First-principles data

- CeCu2Sn2 in I4/mmm, tetragonal: PET-OMat-S (machine-learned potential) (remark: without LO-TO splitting) highest phonon wavenumber at q = 0 (without LO–TO splitting) 198 1/cm
- Mn2GeCl6 in C2/m, spins up-up-down-down: DFT (LDA) net magnetic moment μ 0.0 Bohr magnetons per atom
- Ag2CdPbSSe3 in Amm2: DFT (r2SCAN) mean atomic volume 28 Å^3/atom
- TiCoIrCu in P4_222, tetragonal: r²SCAN+rVV10 (remark: doubtful: it includes the strain energy of another functional's geometry) E_form -0.3 eV per atom
- Mn2Co3Al in Cmmm, +1% uniaxial strain along [001]: DFT (PBEsol) density of states within about 0.2 eV of the Fermi energy 0.433 states/eV per atom, spin polarization P close to the Fermi level 88.75 %, max. atomic spin moment ms 2.648 Bohr magnetons, E_strained − E_unstrained 0.593 meV per atom, applied uniaxial stress (σ > 0 for tension) 1.824 GPa
- Cd2HgS2Se in Imm2, orthorhombic: DFT (r2SCAN) mass density 5.872 g cm⁻³, average distance from each atom to its closest neighbor 2.571 angstrom, cell length a 4.235 angstrom, unit-cell edge length b 12.70 angstrom, length of lattice vector c 5.980 angstrom, avg. NN distance at the Hg site (4 neighbors) 2.620 angstrom
- EuMg2La in Fm-3m: DFT (r2SCAN) density of states within about 0.2 eV of the Fermi energy 1.300 states/eV per atom, avg. Fermi velocity vF 2.509 10⁵ m/s, spin polarization P close to the Fermi level 41.70 %, max. atomic spin moment ms 6.573 Bohr magnetons
- SrIn5O8 in F-43m, cubic: MACE-MPA-0 (machine-learned potential) E_form -1.8 eV per atom